DFT results

Crystal	Functional	Result
SrBi2Ta2O9(100) on top of Cu2ZnSnS4(100), lattice match 2	r2SCAN+rVV10	minimum interfacial distance 1.99 Å
Fd-3m LaRh2(110) on Fm-3m Li2S(110), fit 2	r2SCAN+rVV10	minimum interfacial distance 2.36 Å; interface dipole barrier 0.381 eV
P6/mmm MgB2(10-10) on R3m RbIO3(11-20), fit 2	r2SCAN+rVV10	minimum interfacial distance 1.23 Å; interface dipole barrier -0.0983 eV
hexagonal C(0001) on top of Zn2V2O7(110)	r2SCAN+rVV10	minimum interfacial distance 3.08 Å; interface dipole barrier -0.942 eV
Ti4O5(001) on top of TeO2(101)	r2SCAN+rVV10	minimum interfacial distance 1.69 Å; interface dipole barrier -2.20 eV
TiN(100) on top of Zn2V2O7(021)	r2SCAN+rVV10	minimum interfacial distance 1.88 Å; interface dipole barrier -2.72 eV
K(100) on top of MgO(100)	r2SCAN+rVV10	minimum interfacial distance 3.11 Å; interface dipole barrier 0.381 eV
hexagonal C(0001) on top of BaS(100)	r2SCAN+rVV10	minimum interfacial distance 3.53 Å; interface dipole barrier 0.110 eV
ScSb(100) on top of SnO2(110)	r2SCAN+rVV10	minimum interfacial distance 1.99 Å; interface dipole barrier -1.48 eV
YPO4(110) on top of Si(111), lattice match 2	r2SCAN+rVV10	minimum interfacial distance 1.83 Å
Pt2Si(100) on top of Cu2ZnSnSe4(100)	r2SCAN+rVV10	minimum interfacial distance 2.32 Å; interface dipole barrier 0.573 eV
ZrSi2(021) on top of Sc2S3(001)	r2SCAN+rVV10	minimum interfacial distance 2.29 Å; interface dipole barrier 0.501 eV
I4/mmm In(101) on Pca21 Bi2MoO6(110)	r2SCAN+rVV10	minimum interfacial distance 2.23 Å; interface dipole barrier -0.0389 eV
Ta4AlC3(0001) on top of cubic ZnS(110)	r2SCAN+rVV10	minimum interfacial distance 2.51 Å; interface dipole barrier 1.03 eV
MnIr(110) on top of Bi2S3(100)	r2SCAN+rVV10	minimum interfacial distance 2.36 Å; interface dipole barrier 0.897 eV
ScB2(10-11) on top of Si2CN4(100)	r2SCAN+rVV10	minimum interfacial distance 1.66 Å; interface dipole barrier -1.04 eV
TiN(100) on top of Mg2NF(001)	r2SCAN+rVV10	minimum interfacial distance 2.09 Å; interface dipole barrier 1.24 eV
NbSe2(0001) on top of LiC(112)	r2SCAN+rVV10	minimum interfacial distance 3.02 Å; interface dipole barrier 0.388 eV
Ta3AlC2(0001) on top of BeAl2O4(100)	r2SCAN+rVV10	minimum interfacial distance 2.36 Å; interface dipole barrier 1.65 eV
Ti4O5(101) on top of Ba4Sb2O(101)	r2SCAN+rVV10	minimum interfacial distance 1.90 Å; interface dipole barrier 2.60 eV
Ta(110) on top of BaMoO4(001), lattice match 2	r2SCAN+rVV10	minimum interfacial distance 1.94 Å; interface dipole barrier 1.93 eV
P4/nmm ZrSiSe(001) on I-42m Cu2HgSiTe4(110)	r2SCAN+rVV10	minimum interfacial distance 2.35 Å; interface dipole barrier -0.0684 eV
Fm-3m Au(111) on P21 HfZrO4(102) [ferroelectric hafnia (210)]	r2SCAN+rVV10	minimum interfacial distance 2.23 Å; interface dipole barrier 0.569 eV
Nb5Ge3(211) on top of Th3N4(0001)	r2SCAN+rVV10	minimum interfacial distance 2.02 Å; interface dipole barrier 1.29 eV